Calculated properties

HSEsol predicts that a sheet of PbSb2Te4 has an EA of 4.3 eV.